First-principles data

We ran r2SCAN on NaBiF₆ (Fm3̄m, #225) and found that its magnetic moment per atom is 0.00 μB per atom.
We ran r2SCAN on K<sub>2</sub>Pb(CO<sub>3</sub>)<sub>2</sub> (R-3m, No. 166) and found that its magnetic moment per atom is 0.00 μB per atom.